Calculated properties

Within PBEsol+D3(BJ), monoclinic BiSbSe3 in Cm (remark: doubtful: it includes the strain energy of another functional's geometry) is found to have a ΔEf of -0.26 eV atom⁻¹.